Simulation summary

InGaZnO₄ (amorphous, quench rate = 270 K/ps), Zn atom (neighbours O at 1.79, 1.84 and 2.07 Å; nearest metal In at 2.94 Å; 2.11 Å from the defect) at an O vacancy (charge +2; the missing O was bonded to 1 In, 1 Ga and 1 Zn; nearest metals Zn at 2.1 Å, In at 2.5 Å, Ga at 3.0 Å, Ga at 3.1 Å and Ga at 3.5 Å) by DFT-r2SCAN (remark: not checked against measurements; a learned potential made the glass; without the cell's charged background, about 0.2 eV higher per unit of positive charge; with the core hole its sign may differ) => initial-state ΔBE(Zn 1s) vs. the Zn mean in the defect-free film 1.17 eV, defect-induced initial-state shift in the Zn 1s binding energy of the same atom 1.51 eV
elementary step CI* -> C* + I* on the Ru(0001) surface by r²SCAN+rVV10//rev-vdW-DF2 (remark: the same calculation in rev-vdW-DF2 missed its lab check; no saddle was found on the path) => E_a along the proposed path (from the adsorbed reactant) 0.00 eV
the first transition state in the aqueous cleavage of the Zn-O bond of Zn(OH)(H2O)2-OIn(OH)2(H2O) (a cluster model of an oxide of In, Ga, Zn or Sn, such as IGZO or ITO) by HCl, 3 further explicit waters, etchant at 1 mol/L, its parts already together, a path on which the metal first binds the new group; at this point: Zn-Cl forms by ωB97M-V/SMD//B3LYP-D4 => Zn-O Wiberg bond order (bond to the leaving group) 0.17, partial charge on the central Zn from IAO population analysis 1.56 e, partial charge on the leaving oxygen from intrinsic atomic orbital analysis -1.02 e, Wiberg bond index of the forming Zn–Cl bond 0.05
cubic rhodium metal (space group Fm3̄m, cubic), freestanding (111) thin film (t = 1.1 nm), 5 layers of atoms, upper face decorated with ordered hydrogen adatoms at an areal density of 8 nm⁻² by RPBE on rescaled r²SCAN geometries (remark: not checked against measurements) => energy of adsorption per hydrogen atom from 1/2 H₂, negative when bound, neglecting zero-point vibrations -0.39 eV
reaction Al(C2H5)(EtCp)* → Al(EtCp)* + C2H5* on Al/Ir-terminated IrAl(110) by rev-vdW-DF2 (remark: this method missed its lab check; a much lower path may exist; no saddle was found on the path) => E_a along the proposed path (from the adsorbed reactant) 1.10 eV
SiFI₃* → SiFI₂* + I* on the Si-terminated (101̄1) surface of hexagonal MoSi₂ by harmonic transition-state theory on RPBE//rev-vdW-DF2 (remark: the reactant is unbound in this method, so this means little) => log10 k_fwd (s⁻¹) at 200 °C 5.9, log10 k_fwd (s⁻¹) at 300 °C 7.1, log10 k_fwd (s⁻¹) at 400 °C 7.9
amorphous Al2O3 with 7.2 F per nm², surface Al atom (bonded to 4 O and F, and to F of the adsorbate; 1.7 Å below the adsorbate-free surface's top heavy atom) beside intact adsorbed XeF2, coverage 0.90 per nm² by r²SCAN on r²SCAN+rVV10 geometries (remark: one small patch, and a learned potential made the glass; the surface is metastable, as it has a lower form; at best metastable, as a reacted form is lower) => Al Bader charge (ground state) 2.53 e, final-state Bader charge of Al, including the core-hole charge 3.00 e
ordered In<sub>0.125</sub>Al<sub>0.875</sub>N (space group Cm), Bi dopant on an Al site, an ordered alloy, on the 2a site with 4 N neighbours at a mean 1.91 Å by DFT-HSE06 => nearest-neighbour distance d_NN of Bi (neighbour: N), charge -1 2.26 Å, Bi displacement from the ideal lattice site, charge state -1 0.15 Å
α-cristobalite SiO2(101) with 4.9 OCH3 per nm², band of the Si-O stretch of O bonded to C and Si (mixed with the motion of the slab's own bonds; O-C stretch of CH3 bonded to O; 8 modes per cell), 1.6 nm² cell by rev-vdW-DF2 (remark: not checked against measurements; less sure, as it couples to atoms that were held) => out-of-plane IR intensity per cell 170 km/mol
cubic Y2O3 (space group Ia-3), vacancy of Y, in its lowest form at each charge by DFT-HSE06 (remark: not checked against measurements) => lowest diagonal component of the elastic dipole tensor in its principal axes, for charge state -3 and a Fermi level at the valence band edge (positive if it swells the crystal) 9.7 eV, median eigenvalue of P_ij for q = -3 and E_F = E_v (positive = lattice expansion) 9.7 eV, largest principal elastic dipole component, q = -3, Fermi level referenced to and set at the VBM (positive sign for lattice dilation) 20.5 eV
ethyl alcohol adsorbed on an uncovered tungsten (110) surface, molecularly adsorbed at 0.88 per nm² by rev-vdW-DF2 (remark: the same calculation in r2SCAN+rVV10 missed its lab check) => adsorption energy (negative if bound) -0.97 eV
O vacancy near the interface of Hf₀.₅Zr₀.₅O₂/SiO₂ on Si(001), 0.9 Å into the amorphous Hf0.5Zr0.5O2 from interface 3, the second interface of SiO2 with Hf0.5Zr0.5O2, at a site bonded to 1 Si + 2 Zr, Fermi level at the VBM of Si, against O2 molecules by DFT-r2SCAN (remark: one site in one model; not checked against measurements) => formation energy of the +1 charge state 6.66 eV, formation energy of the 0 charge state 6.09 eV, formation energy of the -1 charge state 7.10 eV
cubic titanium monocarbide (space group Fm3̄m, cubic), Ag dopant on a Ti site (AgTi), element-rich limits at μ_i = μ_i(pure element) or where a vacancy formation energy reaches zero, other compounds neglected by RPBE on r²SCAN geometries (remark: not checked against measurements) => Ag impurity formation energy in the Ti-rich limit, referenced to bulk Ag 6.10 eV, Ag impurity formation energy in the C-rich limit, referenced to bulk Ag 5.60 eV
O/Al(111) with 29.0 O atoms nm⁻² adsorbed on the originally clean surface, A = 0.83 nm² per surface cell by rev-vdW-DF2//r²SCAN+rVV10 (remark: a rebuilt layer, which a real surface needn't reach; r2SCAN+rVV10 missed its lab check on level shifts) => work function 3.09 eV, change in surface work function compared with the surface before modification -1.15 eV
polar orthorhombic Hf₀.₂₅Zr₀.₇₅O₂ (S.G. 29, Pca21), 3.12% O site vacancies, uncompensated, stress-free, single Zr₂₄Hf₈O₆₂ special quasirandom structure, collective polarization reversal through the nonpolar tetragonal intermediate by r²SCAN+rVV10 => mean anion displacement relative to the cations 0.611 Å, effective charge per anion over the polarisation reversal path -1.97 e
reaction 4 Zn(C2H5)2(g) + MoCl4(g) → Mo(s) + 4 Zn(C2H5)Cl(g) + 4 C2H4(g) + 2 H2(g) by CCSD(T) with measured sublimation enthalpies => reaction enthalpy at 298 K -1.59 eV
adsorbate-free CoSi₂(111) cut to expose an intact Si-Co-Si sandwich layer, N atom (bonded to 2 C and Zr, and to Si of the surface; one of 3 alike) of intact adsorbed ZrCp(NMe2)3, surface coverage 0.91 nm⁻² by RPBE ΔSCF on r²SCAN+rVV10 geometries (remark: not checked against measurements) => ΔBE(N 1s) vs. N bonded to 2 C and Zr in CpZr(NMe2)3(g), after adding the work function Φ of the adsorbate-free surface 1.24 eV
a Si dangling bond (backed by three C) with added F near the interface of SiO2 on 4H-SiC(11-20), 0.8 Å into the 4H-SiC from interface 1 by DFT-HSE06 (remark: one site in one model; a lower structure may be missing; this method missed its lab check) => +2/+1 trap level above the valence band edge of 4H-SiC 0.09 eV, +1/0 trap level above the valence band edge of 4H-SiC 0.47 eV
InAs (F-43m) at a substitutional C doping level of 6.6×10²⁰ cm⁻³ (In-site dopant fraction x = 3.7%), periodic doping with neutral atoms, cell held at the pristine r2SCAN+rVV10 size and shape by DFT-r2SCAN (remark: not checked against measurements) => average relative change in lattice parameter for an unconstrained cell -0.697 %, fractional lattice constant change divided by dopant number density -10.59 Å3, calculated strain-induced band-gap shift (dopant lattice strain only) 0.115 eV
gas-phase dissociative electron attachment e⁻ + AsH2(OtBu) → AsH2 + OtBu⁻ by ωB97M-V//ωB97X-D3(BJ) (remark: not checked against measurements) => 0 K thermochemical limit for the reaction 1.00 eV
electron-induced dipolar dissociation of gaseous Sc(OH)₃ into Sc(OH)₂⁺ and OH⁻ by r²SCAN-D4//ωB97X-D3(BJ) (remark: not checked against measurements) => 0 K thermochemical limit for the reaction 9.61 eV
wz-GaN with a cation-site B concentration of 4.17%, (0001) growth plane, +3% biaxial strain, one quasi-random Ga₄₆B₂N₄₈ simulation cell, free of domain walls by r²SCAN+rVV10 (remark: not checked against measurements) => elastic stiffness C11 316 GPa, elastic stiffness C12 92 GPa, elastic stiffness C13 88 GPa, elastic stiffness C33 354 GPa, elastic stiffness C44 103 GPa
bare RuAl(110) surface, surface Ru atom (bonded to 6 Al and 4 Ru, and to N of the adsorbate; 0.2 Å above the adsorbate-free surface's top heavy atom) beside reacted SiMe3(NHSiMe3) (split into C5H16NSi2 (on Ru) and CH3 (on Ru)), surface coverage 1.00 nm⁻² by RPBE ΔSCF on r²SCAN+rVV10 geometries (remark: its lab check passed, but had no case like this; other products may be lower) => Ru 3d5/2 chemical shift referenced to the substrate's own Ru 3d5/2 line 0.22 eV
hexagonal boron nitride (space group P6₃mc, hexagonal), slip by 1/3[1̄21̄0] on the (101̄0) plane, cut between adjacent atomic planes with a spacing of 1.47 Å by PBEsol on r²SCAN geometries (remark: not checked against measurements) => unstable stacking energy, atoms relaxed only perpendicular to the fault plane 5940 mJ/m²
gas-phase DEA reaction SiH₂F + e⁻ → SiH₂⁻ + F by B2GP-PLYP-D3(BJ)//ωB97X-D3(BJ) (remark: not checked against measurements) => 0 K thermochemical limit for the reaction 4.41 eV
hydroxylated monoclinic ZrO2(-111), with 4.5 bridging OH per nm², C atom (in C7H12NOZr; bonded to H, 2 C and Zr; one of 5 alike) of the adsorbed product of the step O-Zr(C5H5)(NMe2)2* + H2O → O-Zr(C5H5)(NMe2)(OH)* + HNMe2 (earlier: ZrCp(NMe2)3 binds at O-H and loses NMe2 as HNMe2), coverage 0.75 per nm² by PBEsol ΔSCF on r²SCAN+rVV10 geometries (remark: not checked against measurements; the product may have lower forms) => core-level C 1s binding-energy shift (relative to C bonded to H, 2 C and Zr in gaseous ZrCp(NMe2)3) -0.37 eV
Y-substituted CaTiO₃ perovskite (2 Y replacing Ti, 1 O vacancy, 8-f.u. cell), energetically preferred among sampled configurations, mechanically free, P1 structure by r²SCAN+rVV10 (remark: not checked against measurements) => Y-site ECoN 5.8, maximum displacement d_max of Y from its ideal site 0.25 Å, mean bond distance around Ti 1.910 Å, minimum bond length around Ti 1.823 Å, Ti-site ECoN 4.9, maximum displacement d_max of Ti from its ideal site 0.31 Å
gaseous CH2SH, name: sulfanylmethyl radical by PBE0-D3(BJ)//ωB97X-D3(BJ) => adiabatic ionization energy 7.68 eV
surface reaction CH₃Cl_ads → CH₃_ads + Cl_ads on NiSi(111), Ni/Si termination by harmonic transition-state theory on optB88-vdW//rev-vdW-DF2 (remark: the same calculation in rev-vdW-DF2 missed its lab check on barriers) => log10 k_fwd (s⁻¹) at 200 °C 9.2, log10 k_fwd (s⁻¹) at 300 °C 9.9, log10 k_fwd (s⁻¹) at 400 °C 10.4, log₁₀(k_−1/s⁻¹), reverse step, per site with θ = 1 for each reacting adsorbate, T = 300 °C -11.5, reactive sticking coefficient at 300 °C (log10) -1.4
hydrogenated amorphous silicon carbonitride (SiCN:H) with 39% H (modelled as Si36N22C28H54), reaction Si-CH3 + H2 → Si-H + CH4 of one molecule with one Si-CH3 bond, at one 1.88 Å bond picked as typical, with the attacked Si bonded to 4 C, and the leaving C to 3 H and 1 Si at angles of 107°, 113° and 115° to the bond, at the transition state by r²SCAN+rVV10 (remark: the glass is a bond-switching model; other bonds change too) => Bader charge on Si at the site of attack 2.79 e, AIM charge on the departing carbon atom -0.49 e, Bader charge on the attacking H atom of the molecule -0.46 e, AIM charge on the hydrogen atom being transferred 0.09 e
amorphous In-Ga-Zn oxide (In:Ga:Zn = 2:1:3), Zn atom (bonded to 4 O; 3.89 Å from the defect) at interstitial H (charge +1; as a hydroxyl; nearest metals In at 2.3 Å, Zn at 2.5 Å, In at 2.6 Å, Zn at 3.0 Å and In at 3.1 Å) by LAK on r²SCAN geometries (remark: such values missed their lab check; a learned potential made the glass) => C_Q (e²qQ/h) of ⁶⁷Zn -24.1 MHz
amorphous In2O3, In atom (bonded to 6 O at 2.13 to 2.30 Å), defect-free, quenched sample 1 by r²SCAN with semicore states (remark: such values missed their lab check, which had only other elements; a learned potential made the glass) => C_Q(¹¹⁵In) 114 MHz